DFT results

## polar o-HfO₂ with 12.5% of the cations replaced by In and 3.12% of the O sites left vacant as compensation, stress-free, Hf₂₈In₄O₆₂ SQS supercell, one configuration
r2SCAN+rVV10 results
cell volume per cation: 33.43 Å3
mean polar off-site displacement of the anion sublattice from fluorite: 0.247 Å

## wurtzite Al0.67Sc0.33N with B on 16.7% of the cation sites, stress-free, one quasi-random Al24Sc16B8N48 cell, lowest unconstrained path found for polarization reversal in 48 formula units
r2SCAN+rVV10 results
volume per cation at the transition state: 21.91 Å3
axial ratio c/a of the saddle-point configuration: 1.573
computed bandgap (at the transition state): 2.46 eV

## B and Gd co-doped wurtzite AlN (8.33% and 8.33% of cation sites, respectively), stress-free, Al₄₀B₄Gd₄N₄₈ SQS supercell, one configuration
r2SCAN+rVV10 results
cell volume per cation: 21.19 Å3
ratio of the c to the a lattice parameter: 1.579
mean internal coordinate u: 0.3825

## wurtzite AlN with Mg on 4.17% of the cation sites and Zr on 4.17% of the cation sites, stress-free, one quasi-random Al44Mg2Zr2N48 cell, lowest unconstrained path found for polarization reversal in 48 formula units
r2SCAN+rVV10 results
volume per cation at the transition state: 21.70 Å3
axial ratio c/a of the saddle-point configuration: 1.608
computed bandgap (at the transition state): 3.84 eV